DFT results

HSE06 on r2SCAN+rVV10 geometries gives a free-standing (011) film of 8 cation layers cut from polar orthorhombic (Pca21) ZrO2 (polar axis c, with 1 × (OH⁻ added on the positive face and H⁺ added on the negative face) per 38 Å² cell) (remark: not checked against measurements; rough, as the bare film leaves this phase) an energy change from the bare film (per pair of charges put on the faces, taking up H2O, negative if favorable) of -0.554 eV.

r2SCAN+rVV10 predicts that an unsupported 2-cation-layer HfO2 (001) slab cleaved from the tetragonal P42/nmc phase (indexed with a = 3.6 Å, b = 3.6 Å, c = 5.2 Å, coverage of 2 H2O per 25 Å² on each surface) (remark: this method missed its lab check; the film left that phase as it relaxed, and what it became depends on the search; the bare film was held to its symmetry) has an energy change from the bare film (per H2O taken up, negative if favorable) of -1.458 eV.

r2SCAN on r2SCAN+rVV10 geometries gives an unsupported 8-cation-layer Hf0.5Zr0.5O2 (100) slab cleaved from the tetragonal P42/nmc phase (indexed with a = 3.6 Å, b = 3.6 Å, c = 5.2 Å, Hf and Zr on alternating planes, each surface with 1 NH in place of O per 37 Å²) (remark: not checked against measurements; the film left that phase as it relaxed, and what it became depends on the search; rough, as the bare film leaves this phase) an energy change from the bare film (per O replaced by NH, taking up NH3 and giving off H2O, negative if favorable) of 1.232 eV.